Simulation summary

Bi at the Σ11 (332)[1-10] symmetric tilt grain boundary in fcc Cu, substituting for Cu 1.4 Å from the boundary plane, one solute atom per 1.20 nm² by r2SCAN (remark: this method missed its lab check) -> segregation energy relative to a substitutional site in bulk Cu (negative = favorable segregation) -0.42 eV